Simulation summary

MnPd3Cu4 in Immm was studied in r2SCAN meta-GGA, where its net magnetic moment μ equals 0.0 μB per atom. LaMnO3 in P4/mbm was studied in r2SCAN+U, where its net magnetic moment μ equals 0.8 μB per atom. Rb4Ce3InSe8 in R-3m was studied in r2SCAN+rVV10, where its net magnetic moment μ equals 0.2 μB per atom. Within r2SCAN meta-GGA, Ce4PaP5 in I4/m is found to have a net magnetic moment μ of 0.0 μB per atom. Within r2SCAN meta-GGA, Ba8SrGa2 in C2/m is found to have a net magnetic moment μ of 0.1 μB per atom. Eu3Ge5 in Cmcm was studied in r2SCAN meta-GGA, where its net magnetic moment μ equals 0.9 μB per atom. Measurements on Ni (Fm-3m) find a saturation moment per atom of 0.6 μB (bulk value). Ni in I4/mmm was studied in r2SCAN meta-GGA, where its net magnetic moment μ equals 0.7 μB per atom. Ti12InSn3 in Pmmm was studied in r2SCAN meta-GGA, where its net magnetic moment μ equals 0.9 μB per atom. Ni14ZnSn in P4/mmm was studied in r2SCAN meta-GGA, where its net magnetic moment μ equals 0.5 μB per atom. Within r2SCAN meta-GGA, RaTcF6 in R-3m is found to have a net magnetic moment μ of 0.0 μB per atom. Na2Co(PO4)F in Pbcn was studied in r2SCAN+U, where its net magnetic moment μ equals 0.0 μB per atom. Within r2SCAN meta-GGA, Ta2CrB6 in P6/mmm is found to have a net magnetic moment μ of 0.3 μB per atom.